Computed values

## Ti8CN3 (C222, No. 21), +2.4% isotropic strain within the (001) plane
PBE results
computed energy gap: 0.00 eV

## Pr2Ni17B3 (R-3m)
PBE results
formation energy from the elements: -0.13 eV atom⁻¹